Calculated properties

[DFT (PBE)] Ga4N (P-43m, #215): density of states within about 0.2 eV of the Fermi level = 0.499 states/eV per atom
[DFT (PBEsol)] infinite-layer CaCuO2, -3% biaxial strain in the (100) plane: density of states within about 0.2 eV of the Fermi level = 0.177 states/eV per atom, mean Fermi velocity = 6.604 10⁵ m/s, energy relative to the unstrained cell = 17.96 meV/atom, mean in-plane stress, positive in tension = -8.553 GPa
[r2SCAN meta-GGA] Ti3WIrCu5 (Amm2, #38), at 2 GPa: density of states within about 0.2 eV of the Fermi level = 0.633 states/eV per atom
[DFT (PBEsol)] hexagonal HfB2, -3% uniaxial strain along [0001]: density of states within about 0.2 eV of the Fermi level = 0.098 states/eV per atom, energy relative to the unstrained cell = 12.14 meV/atom, uniaxial stress, positive in tension = -13.23 GPa